DFT results

r2SCAN and HSE06 predicts that monoclinic La$_{13}$Gd$_3$O$_{24}$ (space group C2, no. 5) (remark: signs depend on the cell's orientation) has a piezoelectric constant d34 of -0.9 pC/N and a piezoelectric constant d36 of -0.1 pC/N. r²SCAN predicts that Zr2Pd2AlSb (space group I-42d) (remark: signs depend on the cell's orientation) has a piezoelectric constant d14 of -4.4 pC/N and a piezoelectric constant d36 of -3.8 pC/N. PBEsol+U gives monoclinic Eu$_2$GeSe$_4$ (space group P2$_1$, no. 4) (remark: signs depend on the cell's orientation) a piezoelectric constant d14 of 0.2 pC/N, a piezoelectric constant d16 of -4.8 pC/N, a piezoelectric constant d21 of 2.8 pC/N, a piezoelectric constant d22 of -13.6 pC/N, a piezoelectric constant d23 of 1.5 pC/N and a piezoelectric constant d25 of 4.3 pC/N. r²SCAN gives monoclinic AgScP$_2$O$_7$ (space group C2, no. 5) (remark: signs depend on the cell's orientation) a piezoelectric constant d34 of 4.6 pC/N and a piezoelectric constant d36 of -10.5 pC/N.